Crystal; Space group; Method; Formation energy [eV atom⁻¹]
CsCm2Ti2NbO10; Cm; r²SCAN; -3.22
La6As2P3Se; C2/m, #12; r²SCAN+rVV10; -1.95
Sc6CSb2; Fm-3m, #225; r²SCAN; -0.72
SrCa3Ir intermetallic; C2/m, #12; r²SCAN; -0.25
hafnium nickel phosphide (HfNi5P); P4/mmm, #123; r²SCAN; -0.50
Ca5Ge2N6; C2/m, #12; r²SCAN; -0.94
iron zirconium telluride (FeZrTe2); Pmna, #53; r²SCAN+rVV10; -0.62
calcium lanthanum ruthenium boride (CaLaRu6B4); Pmmm, #47; r²SCAN; -0.37
protactinium iron nickel hydride (PaFeNiH6); P-6m2, #187; r²SCAN; -0.23
C7H4BClF3KO; P21/c; r²SCAN+rVV10; -0.93
strontium scandium hafnium arsenide (Sr2ScHfAs4); P2/m, #10; r²SCAN+rVV10; -1.34
Sr2Pb(OH)8; P21/c; r²SCAN; -1.55
lanthanum platinum germanide (La3Pt3Ge); C2/m, #12; r²SCAN; -1.16
Np2Tc3Si4; P21/c; r²SCAN; -0.65
Ag5I4Cl; R3m; r²SCAN+rVV10; -0.30
ZrPtIn; P-62c; r²SCAN; -0.93
yttrium tantalum boride (YTaB4); P6/mmm, #191; r²SCAN; -0.79
Zr6CrIn2 intermetallic; P-62m, #189; r²SCAN; -0.18
Ca2YGaTe5; Cmc21; r²SCAN+rVV10; -1.38
Y13Ag2 intermetallic; P-1, #2; r²SCAN; -0.01
NiCuZn2; P4/mmm; r²SCAN; -0.17
MnPt5Bi intermetallic; P4/mmm, #123; r²SCAN; -0.33
cesium radium niobium oxide (CsRa2Nb3O10); P4/mmm, #123; r²SCAN; -2.98
cobalt palladium selenide (CoPd2Se4); C2/m, #12; r²SCAN; -0.27